Simulation summary

HSE predicts that Zr on Si's site in β-Si3N4 (P63/m) (net spin 0 μB at charge 0 and 1 μB at charge -1) (remark: such energies were too low in their lab check) has a classical (Franck-Condon) emission energy for radiative electron capture at charge 0 of 0.52 eV, a vertical defect-to-conduction-band transition energy, initial charge -1 of 2.19 eV, a vertical emission energy for radiative hole capture at charge state -1 of 3.58 eV and an optical ionization energy (vertical) for hole detrapping from charge 0 of 5.25 eV.

r²SCAN+rVV10//rev-vdW-DF2 gives the sublimation 1/2 Ga2(dmap)2(Me)4(s) → GaC7H18NO(g) (hypothetical P21/c molecular crystal with the packing of its In counterpart, primitive cell with Z = 4, disorder represented by an ordered model) (remark: the same calculation in rev-vdW-DF2 missed its lab check on differences between like compounds) an E_sub (no ZPE or thermal corrections) of 111.9 kJ/mol and a molar enthalpy of sublimation at T = 298 K, taken as the electronic sublimation energy minus 2RT of 106.9 kJ/mol.

PBE0-D3(BJ)/SMD//B3LYP-D4 with 12 explicit outer waters gives the complexation reaction [MoO4]²⁻ + C6H6O = [MoO3(C6H5O)(OH)]²⁻ in water (ligand, in any protonation state: phenolate) (remark: not checked against measurements, and ωB97M-V/SMD's mean absolute error on binding constants is 1.8 log units) a log10 equilibrium constant (25 °C) of -10.9.

r²SCAN predicts that an In atom (neighbours O at 2.07, 2.13, 2.17, 2.19 and 2.22 Å; nearest metal Zn at 3.06 Å; 4.19 Å from the defect) at an O vacancy (charge +1; the missing O was bonded to 1 In and 3 Zn; nearest metals Zn at 2.0 Å, In at 2.1 Å, Zn at 2.2 Å, Zn at 2.5 Å and Zn at 3.4 Å) in InGaZnO4 with an amorphous structure (remark: not checked against measurements; a learned potential made the glass; it may ionize in a larger cell; this method's Ga and In couplings were 30 to 70% too small in two measured radicals; the isotropic part lacks core polarization; this form is never the stable one in HSE06) has an isotropic hyperfine parameter a for In-115 of 130 MHz, an A_min(¹¹⁵In) (hyperfine principal value of smallest magnitude) of 129 MHz, an intermediate-magnitude principal value of the ¹¹⁵In hyperfine tensor of 130 MHz and a largest-magnitude principal value of the ¹¹⁵In hyperfine tensor of 132 MHz.

rev-vdW-DF2//r²SCAN+rVV10 gives the reaction Ge2H6(g) → GeH3* + GeH3* (dissociative adsorption; the two halves go to facing atoms of two dimer rows) at whichever two nearby dimer atoms give the lowest path (bare Ge and bare Ge) on clean Ge(001)-2×1 with −3.0% in-plane biaxial strain (2.41 nm² surface cell) (remark: r2SCAN+rVV10 missed its lab check on barriers) a ΔE‡ (from the adsorbed state) of 0.65 eV, an ETS relative to separated reactants of 0.16 eV, a reverse activation energy of 1.31 eV and an overall activation energy, largest rise from any state to a later one of 0.65 eV.

optB88-vdW//r²SCAN+rVV10 predicts that the reaction O-H* + HfCl4 → O-HfCl3* + HCl at a full inhibitor layer of (dimethylamino)trimethylsilane (bound by SiMe3(NMe2) + H* → SiC3H9* + C2H7N; 3.9 per nm²) on OH-terminated amorphous Ta2O5 (4.7 OH nm⁻²) (1.27 nm² supercell) (remark: not checked against measurements; a higher saddle may lie on the way; an unconfirmed saddle; one patch of a glass that a learned potential made; the slab has a lower form) has an ETS relative to the separated reactants of 2.52 eV, a barrier height measured from the adsorbed state of 3.12 eV and a ΔE‡ shift of the TS level by the inhibitor (inhibited − uninhibited, best site on each) of 3.85 eV.

r²SCAN gives an As DB (AsGaIn back-bonded) near Al2O3/In0.5Ga0.5As(001) with As termination (1.4 Å into the In0.5Ga0.5As from interface 2, the lower As-terminated (001) face of In0.5Ga0.5As against Al2O3, total charge 0, reaction: among the atoms of As• + HF, a step that breaks As-H and forms As-H) (remark: one path at one site in one model; a more direct path may be much lower; more than one step, with one saddle converged; the products have a lower arrangement; not checked against measurements) a reverse activation energy of 2.08 eV.

optB88-vdW//rev-vdW-DF2 predicts that the reaction RhCp(CO)2(g) + 23/12 O2(g) → Rh(s) + 2/3 CpH(g) + 5/3 CO2(g) + 2 CO(g) + 1/2 H2O(g) (remark: this method missed its lab check, putting depositions too far uphill) has an electronic energy of reaction of -6.75 eV, a reaction free energy ΔG(T = 200 °C, pi = 1 bar for each gas) of -8.03 eV, a reaction free energy ΔG(T = 300 °C, pi = 1 bar for each gas) of -8.29 eV and a reaction free energy ΔG(T = 400 °C, pi = 1 bar for each gas) of -8.54 eV.

r²SCAN on r²SCAN+rVV10 geometries predicts that a B atom (in BCl2; bonded to 2 Cl, and to O of the surface) of the adsorbed product of the step O-H* + BCl3 → O-BCl2* + HCl on hydroxylated α-Al2O3(0001), with 15.3 bridging OH per nm² (coverage 0.73 per nm²) (remark: the product may have lower forms; less sure, as electrons probably drifted into a level that the hole pulls down) has a Bader charge on B in the core-hole state, including the charge of the hole of 1.23 e and an increase in the adsorbate's Bader electron population with the core hole (an overestimate of the charge transfer) of 0.60.

RPBE on rescaled r²SCAN geometries gives the Al-C pair (Al on Ru's site and interstitial C) in hexagonal Ru (ruthenium) (P6_3/mmc, hexagonal) (96 atoms in the defect-free supercell) (remark: not checked against measurements; the interaction reaches far, so further shells and periodic images may matter; only an order of magnitude, with no vibrational entropy) a common logarithm of the equilibrium pair formation constant at 100 °C (pairs over the product of unbound solutes, each normalised per host atom, at infinite dilution) of 2.9 and a common logarithm of the equilibrium pair formation constant at 400 °C (pairs over the product of unbound solutes, each normalised per host atom, at infinite dilution) of 2.1.

ωB97M-V//r²SCAN+rVV10 gives the reaction C2H4(g) → C2H4* (addition to dangling bonds; one C atom bonds to each site) at two neighbouring top atoms (bare C and bare C) on 4H-SiC(000-1) with H on all other sites (0.98 nm² surface cell) (remark: not checked against measurements; a structure isn't fully relaxed; its electronic state is in doubt) a reactant adsorption energy (negative if bound) of -0.25 eV.

B2GP-PLYP-D3(BJ)//ωB97X-D3(BJ) predicts that the gas-phase dissociation SiCl3(dmp) → SiCl3 + dmp (dmp: 3-dimethylaminopropyl) (remark: not checked against measurements) has a 0 K bond dissociation energy of 3.91 eV.

HSE06 on r²SCAN geometries gives an O atom (bonded to 2 Ga and 1 Zn; to 2 Ga and 2 Zn without the defect; 3.98 Å from the defect) at interstitial H (charge +1; as a hydroxyl; nearest metals Zn at 2.3 Å, Zn at 2.4 Å, Ga at 2.5 Å, Zn at 2.5 Å and Zn at 2.6 Å) in amorphous GaZnO_x (Ga/Zn = 1/2) (remark: such values missed their lab check; a learned potential made the glass) a nuclear quadrupole coupling constant C_Q of ¹⁷O of 5.42 MHz.

r²SCAN+rVV10 predicts that the reaction O-H* + SiPh(OMe)3 → O-Si(OMe)3* + C6H6 (first ligand exchange) on α-cristobalite SiO2(101) with 4.9 single Si-OH groups per nm² (1.63 nm² surface cell) (remark: not checked against measurements) has a reactant adsorption energy (negative if bound) of -1.15 eV, an energy of reaction between isolated reactants and isolated products of -2.02 eV, a ΔE_rxn from the separated reactants to the adsorbed products, prior to desorption of -2.25 eV and an E_des (product) of 0.23 eV.

B2GP-PLYP-D3(BJ)//ωB97X-D3(BJ) gives the gas-phase ion-pair formation e⁻ + InF3(NCMe) → InF3⁻ + MeCN⁺ + e⁻ (NCMe: acetonitrile) (remark: not checked against measurements) a thermodynamic threshold energy at 0 K of 10.74 eV.

transition-state theory with Eckart tunneling on PBE0-D3(BJ)//ωB97X-D3(BJ) gives the formation of [IrH2(acac)(CO)2] by gas-phase oxidative addition of H2 to [Ir(acac)(CO)2] (acac: acetylacetonate) (remark: the same calculation in ωB97M-V missed its lab check on rates; may be far slower at low pressure) a log10(k∞/cm³ molecule⁻¹ s⁻¹) at 100 °C of -25.3, a log10(k∞/cm³ molecule⁻¹ s⁻¹) at 200 °C of -22.4, a log10(k∞/cm³ molecule⁻¹ s⁻¹) at 300 °C of -20.4 and a log10(k∞/cm³ molecule⁻¹ s⁻¹) at 400 °C of -19.1.

r²SCAN+rVV10 predicts that P21/c ZrO2 with 6.25% of the cations replaced by Al and 6.25% by V (zero external stress, random alloy modelled by one Zr28Al2V2O64 SQS) has a density (ρ) of 5.597 g/cm3 and an effective IR-active phonon frequency of 336 cm⁻¹.

TASK on r²SCAN geometries predicts that bulk Si (Fd-3m) containing Al_Si defects at a site fraction of 0.781% (3.9×10²⁰ cm⁻³) (periodic dopants in charge state q = 0, undoped lattice parameters from r2SCAN, w/o SOC) (remark: the same calculation in HSE06 missed its lab check) has a calculated doping-induced change in the separation of the host-like conduction and valence band edges of -0.056 eV.

r²SCAN predicts that an O atom (bonded to 1 In, 1 Ga and 1 Zn; 2.79 Å from the defect) at an O vacancy (charge +2; the missing O was bonded to 1 In, 1 Ga and 2 Zn; nearest metals In at 2.2 Å, Zn at 2.6 Å, Zn at 2.8 Å, Ga at 2.9 Å and Zn at 3.0 Å) in amorphous In-Ga-Zn oxide (In:Ga:Zn = 5:1:6) (remark: not checked against measurements; a learned potential made the glass; the structure isn't a minimum in HSE06; without the cell's charged background, about 0.2 eV higher per unit of positive charge; with the core hole its sign may differ) has a ΔEB(O 1s, initial state) with respect to the pristine-film O average of -0.18 eV and an initial-state oxygen 1s core-electron binding energy minus that of the same atom without the defect of -0.02 eV.

transition-state theory on ωB97M-V//r²SCAN+rVV10 predicts that the reaction OH* + BuNH2 → C4H10N* + H2O (BuNH2 = butylamine) on OH-terminated amorphous HfO2 (6.7 OH nm⁻²) (1.19 nm² surface unit cell, gas-phase pressure of 10 Pa) (remark: not checked against measurements; one patch of a glass that a learned potential made) has an Arrhenius activation energy for desorption of the gaseous product at 250 °C of 0.69 eV and a log10(k_des/s⁻¹) of the gaseous product at 250 °C of 10.1.

harmonic transition-state theory on r²SCAN+rVV10//rev-vdW-DF2 predicts that the reaction CH3Cl* → CH3* + Cl* on Si-terminated NbSi2(10-12) (remark: the same calculation in rev-vdW-DF2 missed its lab check on barriers) has a log10 of the forward rate constant in s⁻¹ at 200 °C of 7.8, a log10 of the forward rate constant in s⁻¹ at 300 °C of 8.9, a log10 of the forward rate constant in s⁻¹ at 400 °C of 9.6, a log10 kb (s⁻¹ per site, unit coverages) at 300 °C of -9.7 and a log10 γ at 300 °C, γ = reaction probability per gas-surface collision of -2.8.

r²SCAN+rVV10 predicts that an anatase TiO2 supercell of 8 formula units with 1 Nd and 1 Ta substituting for Ti (minimum-energy configuration among those examined, symmetry P1, at zero applied stress, ideal anatase axes ordered a ≤ b) (remark: not checked against measurements; the cell is polar, so this may be a frozen ferroelectric's response; includes local shifts around the defects) has an ionic contribution to the polarization based on formal charges of 6.0 μC cm⁻².

r²SCAN+rVV10//rev-vdW-DF2 gives CCCHCC(ads) → CHCC(ads) + C2(ads) on mixed-terminated (Al/Rh) RhAl(110) (remark: the same calculation in rev-vdW-DF2 missed its lab check) an intrinsic activation energy of the surface step, from the adsorbed reactant of 1.85 eV.

transition-state theory on r²SCAN+rVV10 predicts that the reaction Si-H* + Hf(NMe2)4 → Si-Hf(NMe2)3* + HNMe2 (Hf(NMe2)4 = tetrakis(dimethylamido)hafnium) at a full inhibitor layer of butylphosphonic acid (bound by BuPO3H2 + H* → PC4H10O3* + H2; 5.1 per nm²), less one molecule per cell, on Si(100) (2×1) reconstructed surface with every dimer atom capped by one H (1.18 nm² surface unit cell, gas-phase pressure of 10 Pa) (remark: not checked against measurements; a structure isn't fully relaxed; a surface atom is drawn up, over an unknown barrier; from a constrained structure, not a true saddle; its electronic state is in doubt; other bonds change too; with estimated vibrations) has a log10 of the pre-exponential factor for the reaction from the adsorbed state in s⁻¹ at 250 °C of 9.2 and a log10 of the first-order rate constant for reaction of the adsorbed species, in s⁻¹, at 250 °C of -59.8.